Calculated properties

NaTiIO6 [P-31c] was studied in r²SCAN, where its theoretical band gap equals 2.6 eV.

BaNi$_4$As$_2$ [R-3m] was studied in r²SCAN, where its resistivity times mean free path along worst axis equals 81.8 ×10⁻¹⁶ Ω m².

Within r²SCAN, CoPtAl2 [Fm-3m] is found to have a sizes of spin moments (with spin-orbit coupling, Co) of 1.48 μB.

La2Pd8B [Amm2] was studied in r²SCAN, where its plasma frequency equals 3.24 eV, its rms Fermi velocity equals 4.36 ×10⁵ m/s, its resistivity times mean free path equals 23.0 ×10⁻¹⁶ Ω m², its lowest plasma frequency equals 2.59 eV, its highest plasma frequency equals 3.76 eV and its resistivity times mean free path along best axis equals 18.0 ×10⁻¹⁶ Ω m².

Ba$_8$CaAu$_4$ [C2/m] was studied in r²SCAN, where its elastic constant (C44) equals 7.6 GPa, its elastic constant (C55) equals 6.7 GPa, its elastic constant (C66) equals 5.5 GPa, its elastic constant (C15) equals 0.4 GPa, its elastic constant (C25) equals 2.7 GPa and its elastic constant (C35) equals -1.3 GPa.

Within r²SCAN+U, Cs4BaPu3O12 [R-3] is found to have a nearest neighbours (Pu–O) of 1.90 Å, a nearest neighbours (Ba–O) of 2.61 Å and a nearest neighbours (Cs–O) of 3.18 Å.

Within r²SCAN, CaLaPt$_2$Zn$_2$ [P-3m1] is found to have a field gradient Vzz (Ca) of -0.92 ×10²¹ V/m², a field gradient's asymmetry (Ca) of 0.00, a quadrupole coupling size (Ca) of 0.909 MHz, a highest NQR line (Ca) of 0.195 MHz, a field gradient Vzz (La) of -7.03 ×10²¹ V/m² and a field gradient's asymmetry (La) of 0.00.

RbMnPuO6 [P312] was studied in r²SCAN, where its formation energy equals -2.2 eV per atom.

CePuO5 [C2/c] was studied in r²SCAN, where its effective density of valence states at 300 K equals 9.1e+19 per cm³, its distance to the next valence band of its spin equals 0.17 eV and its distance to the valence top of the other spin equals 0.99 eV.

Bi$_2$O$_3$ [Pbcn] was studied in r²SCAN, where its mean Bader basin volume (Bi) equals 22.5 Å³ and its mean Bader basin volume (O) equals 14.4 Å³.

Within r²SCAN, IrCuAu [P4/nmm] is found to have an interband ε2 (3 eV) of 13 and an interband ε2 (5 eV) of 5.8.

MgCo$_3$O$_6$ [C2] was studied in r²SCAN+U, where its Curie Weiss temperature equals -32 K.

Within r²SCAN, In$_6$Ga$_7$ [R-3m] is found to have a mean Bader charge (In) of 0.14 e and a mean Bader charge (Ga) of -0.12 e.

Fe2CoSn [F-43m] was studied in r²SCAN + SOC, where its orbital moments (spins along a, Co) equals 0.067 μB.

KGd$_2$CuMo$_4$O$_{16}$ [C2/c] was studied in r²SCAN, where its electrons per atom (filled shells, Cu 3d) equals 9.6, its band centre from the valence band top (filled shells, Cu 3d) equals -0.80 eV, its electrons per atom (filled shells, Mo 4d) equals 3.4, its band centre from the valence band top (filled shells, Mo 4d) equals -6.27 eV, its electrons per atom (filled shells, O 2p) equals 4.8 and its band centre from the valence band top (filled shells, O 2p) equals -4.65 eV.

Mg$_4$Ag$_5$Zn [P4/mmm] was studied in r²SCAN, where its reflectance (450 nm) equals 77 %, its reflectance (550 nm) equals 72 %, its reflectance (633 nm) equals 62 % and its reflectance (650 nm) equals 61 %.

Within r²SCAN, CsCo2S2 [I4/mmm] is found to have a width of hyperbolic range of 0.28 eV and a mean interband ε2 from 800 to 2500 nm of 3.4.

Within r²SCAN, Ti3Ni12Sn [P4/mmm] is found to have a mean Bader basin volume (Ti) of 8.8 Å³, a mean Bader basin volume (Ni) of 12.1 Å³ and a mean Bader basin volume (Sn) of 14.6 Å³.

Ca$_4$ScSe$_5$ [I4/mmm] was studied in r²SCAN+rVV10, where its mean Bader basin volume (Ca) equals 13.4 Å³, its mean Bader basin volume (Sc) equals 12.8 Å³ and its mean Bader basin volume (Se) equals 35.6 Å³.

Y$_3$Ti$_4$O$_{12}$ [Pnma] was studied in r²SCAN+U, where its mean electron effective mass equals 4.50 electron masses.

Fr$_2$H$_2$Po [C2/c] was studied in HSE06, where its theoretical least direct gap equals 2.91 eV, its theoretical band gap with spin-orbit coupling equals 2.19 eV and its theoretical least direct gap with spin-orbit coupling equals 2.25 eV.

AgSbSiO$_5$ [Pnna] was studied in r²SCAN, where its elastic constant (C11) equals 190 GPa, its elastic constant (C12) equals 56.1 GPa, its elastic constant (C13) equals 46.9 GPa, its elastic constant (C22) equals 218 GPa, its elastic constant (C23) equals 45.3 GPa and its elastic constant (C33) equals 178 GPa.

Ni$_5$RhSe$_8$ [F-43m] was studied in r²SCAN, where its volume equals 18 Å³ per atom.

The 119Sn Mössbauer spectrum of Ti2Zn2Sn [Cmmm] was studied in r²SCAN, where its isomer shift against CaSnO3 or SnO2 (Sn) equals 1.59 mm/s, its quadrupole splitting (Sn) equals -1.20 mm/s, its field gradient Vzz (Sn) equals 12.8 ×10²¹ V/m² and its field gradient's asymmetry (Sn) equals 0.91.

Within r²SCAN+U, Cs2Pu2F7 [Cmmm] is found to have a volume of 22 Å³ per atom.

CsPr(CO$_3$)$_2$ [P-1] was studied in r²SCAN, where its bulk over shear modulus equals 2.27, its longitudinal sound speed equals 4.09 km/s, its transverse sound speed equals 2.15 km/s, its mean sound speed equals 2.41 km/s, its Debye temperature equals 290 K and its minimum lattice thermal conductivity equals 0.76 W/(m K).

Within r²SCAN, Cu3AmS3 [P-31m] is found to have a quadrupole coupling size (S) of 1.94 MHz and a highest NQR line (S) of 0.974 MHz.

K$_3$Na$_2$SiP$_3$ [Cmce] was studied in r²SCAN+rVV10, where its field gradient Vzz (Si) equals 1.42 ×10²¹ V/m² and its field gradient's asymmetry (Si) equals 0.93.

MgHf2Cu6 [P6/mmm] was studied in r²SCAN, where its permittivity at 633 nm (ε1) equals -12 and its permittivity at 633 nm (ε2) equals 13.

Within r²SCAN+rVV10, C$_9$H$_9$N$_3$O$_6$ [P-1] is found to have a mean Bader charge (C) of 0.78 e, a mean Bader charge (H) of 0.11 e, a mean Bader charge (O) of -0.95 e and a mean Bader charge (N) of -0.75 e.

NbO(AsO$_4$) [Pnma] was studied in r²SCAN, where its shear modulus equals 40.8 GPa, its Young's modulus equals 110 GPa, its Poisson ratio equals 0.34, its density equals 3.72 g/cm³, its hydrostatic bulk modulus equals 116 GPa and its universal anisotropy index equals 1.1.

Sr$_2$AuAl$_6$Si$_4$ [R-3m] was studied in r²SCAN, where its elastic constant (C11) equals 145 GPa, its elastic constant (C12) equals 42.5 GPa, its elastic constant (C13) equals 36.9 GPa, its elastic constant (C33) equals 119 GPa, its elastic constant (C44) equals 40.1 GPa and its elastic constant (C14) equals 12.2 GPa.